When Mo substituting for Pt at the (111) coherent twin boundary in platinum (Pt) [Fm3̄m, #225] is calculated with r2SCAN meta-GGA (remark: this method missed its lab check; the reference site may not be converged), the change in fault energy per 1% of sites, estimated for a dilute random solid solution is -3.6 mJ/m².

We ran r2SCAN meta-GGA on Ni on Hf's site at the I2 stacking fault on (0001) in Hf [P63/mmc] (remark: this method missed its lab check; the reference site may not be converged; a lower structure may be missing) and found that its change in fault energy per 1% of sites, estimated for a dilute random solid solution is -12.3 mJ/m².

When Ta_Os at the (0001) I2 stacking fault in osmium (Os) [P6₃/mmc, #194] is calculated with r2SCAN meta-GGA (remark: this method missed its lab check), the change in fault energy per 1% of sites, estimated for a dilute random solid solution is -13.3 mJ/m².